HSE06 with independent particles gives MnSe [P63mc] an Abbe value based on the HSE06 electronic structure of 14.4, a HSE06 high-frequency dielectric constant in the independent-particle approximation of 5.09 and an absorption coefficient α at λ = 248 nm from the HSE06 band structure of 67.04 per μm. Experiment gives MnSe (α, Fm-3m) an electronic permittivity of 8 (between 0.1 and 1.0 eV, infrared reflectivity dispersion analysis).